Calculated properties

- cubic Ni<sub>7</sub>Ge in Fm-3m, No. 225: RPA@PBEsol (remark: doubtful: it includes the strain energy of another functional's geometry) ΔE<sub>f</sub> -0.1 eV per atom
- Mn2Fe4Al5Sn in Imm2: DFT-PBEsol ΔE<sub>f</sub> -0.1 eV per atom
- CaLuS2 in R-3m: PET-OMat-S (machine-learned potential) ΔE<sub>f</sub> -2.0 eV per atom
- tetragonal Nb<sub>6</sub>VTi in P4/mmm, No. 123: PET-MAD-S 1.6 (machine-learned potential) ΔE<sub>f</sub> 0.0 eV per atom
- tetragonal Au<sub>2</sub>IrRu in I-4m2, No. 119: OFR2 ΔE<sub>f</sub> 0.4 eV per atom
- CdMgPtSb in F-43m: DFT (LDA) ΔE<sub>f</sub> -0.1 eV per atom
- orthorhombic GeV<sub>3</sub>C<sub>3</sub>Sn in Amm2, No. 38: DFT-PBEsol ΔE<sub>f</sub> 0.5 eV per atom
- rhombohedral PtSrBaGe in R3m, No. 160: DFT-HSE06 ΔE<sub>f</sub> -0.8 eV per atom
- monoclinic ordered Sr<sub>0.5</sub>Ca<sub>0.5</sub>I<sub>1.5</sub>Br<sub>0.5</sub> in C2/m, No. 12: rVV10 ΔE<sub>f</sub> -2.1 eV per atom
- monoclinic ordered PbSbO<sub>2</sub>I<sub>0.5</sub>Br<sub>0.5</sub> in Pm, No. 6: DFT-HSE06 ΔE<sub>f</sub> -1.2 eV per atom
- rhombohedral ordered Mg<sub>0.8</sub>Cd<sub>0.2</sub>S in R3m, No. 160: DFT (LDA) ΔE<sub>f</sub> -1.3 eV per atom
- cubic Pt<sub>3</sub>Nb in Pm-3m, No. 221: WC ΔE<sub>f</sub> -0.5 eV per atom
- trigonal PbAl<sub>2</sub>Fe<sub>3</sub> in P-3m1, No. 164: PET-OMat-S (machine-learned potential) ΔE<sub>f</sub> 0.1 eV per atom
- cubic K<sub>2</sub>RbP in Fm-3m, No. 225: DFT-PBEsol ΔE<sub>f</sub> -0.2 eV per atom
- trigonal GaTiHfC in P-3m1, No. 164: revTPSS (remark: doubtful: it includes the strain energy of another functional's geometry) ΔE<sub>f</sub> -0.9 eV per atom
- tetragonal ZnPt<sub>3</sub>VNb in I4/mmm, No. 139: DFT-r2SCAN ΔE<sub>f</sub> -0.7 eV per atom
- hexagonal TaNaO<sub>2</sub> in P6<sub>3</sub>/mmc, No. 194: RPA@r²SCAN ΔE<sub>f</sub> -2.4 eV per atom
- orthorhombic ordered LaBr<sub>2</sub>I<sub>0.5</sub>Cl<sub>0.5</sub> in Amm2, No. 38: DFT (LDA) (remark: doubtful: it relaxed to a cell whose proportions differ from the given one's by over 8%) ΔE<sub>f</sub> -2.4 eV per atom
- trigonal Zr<sub>2</sub>VS<sub>6</sub> in P-31m, No. 162: PET-OMat-S (machine-learned potential) (remark: doubtful: it includes the strain energy of another functional's geometry) ΔE<sub>f</sub> -1.3 eV per atom
- cubic BiCu<sub>4</sub>In<sub>4</sub>Sb<sub>3</sub> in P-43m, No. 215: DFT-HSE06 ΔE<sub>f</sub> 0.0 eV per atom
- cubic InZnAuHf in F-43m, No. 216: r²SCAN+rVV10 ΔE<sub>f</sub> -0.2 eV per atom
- In3Ga2As2Bi3 in R3m: DFT-HSE06 (remark: doubtful: it includes the strain energy of another functional's geometry) ΔE<sub>f</sub> -0.2 eV per atom
- rhombohedral Li<sub>2</sub>CsAsBr<sub>6</sub> in R-3, No. 148: GAM (remark: doubtful: it includes the strain energy of another functional's geometry) ΔE<sub>f</sub> -1.2 eV per atom
- rhombohedral ordered ZnS<sub>0.25</sub>Se<sub>0.25</sub>Te<sub>0.5</sub> in R3m, No. 160: DFT-PBEsol ΔE<sub>f</sub> -0.5 eV per atom
- Ce2O2Te in P-3m1: DFT (LDA) (remark: doubtful: it includes the strain energy of another functional's geometry) ΔE<sub>f</sub> -2.9 eV per atom
- monoclinic Sn<sub>3</sub>ZnPb<sub>2</sub>Se<sub>6</sub> in C2/m, No. 12: rSCAN (remark: doubtful: it includes the strain energy of another functional's geometry) ΔE<sub>f</sub> -0.5 eV per atom
- tetragonal ordered Hf<sub>0.5</sub>Zr<sub>0.5</sub>WGe in I4mm, No. 107: DFT-HSE06 ΔE<sub>f</sub> -0.5 eV per atom
- tetragonal NiFe<sub>3</sub>Zr<sub>8</sub> in P422, No. 89: DFT-HSE06 ΔE<sub>f</sub> 0.2 eV per atom
- orthorhombic Zn<sub>2</sub>Ni<sub>3</sub>La in Cmmm, No. 65: DFT-PBEsol ΔE<sub>f</sub> -0.3 eV per atom
- orthorhombic PbCa<sub>2</sub>Sb<sub>2</sub> in Immm, No. 71: DFT-r2SCAN ΔE<sub>f</sub> -0.8 eV per atom
- monoclinic GaSc<sub>3</sub>Se<sub>4</sub>Te<sub>2</sub> in C2, No. 5: DFT-HSE06 (remark: doubtful: it includes the strain energy of another functional's geometry) ΔE<sub>f</sub> -1.4 eV per atom
- orthorhombic SnBePAs in I2<sub>1</sub>2<sub>1</sub>2<sub>1</sub>, No. 24: DFT (LDA) ΔE<sub>f</sub> -0.2 eV per atom